Calculations on orthorhombic NbO₈TiV₂ (space group No. 65) (-0.5% uniaxial strain along [100]) with PBEsol yield a computed electronic band gap of 0.00 eV.
Calculations on trigonal sulfur (space group No. 154) (at 4.5 GPa) with B3LYP yield a computed electronic band gap of 2.34 eV. As measured, S (Fddd) at ambient pressure has a band gap of 2.6 eV (300 K).